Computed values

orthorhombic B₈P₆SbAs (space group Amm2); RPA@r2SCAN; energy of mixing from B4P3As and B4P3Sb in the I-42m structure: 6.065 meV/atom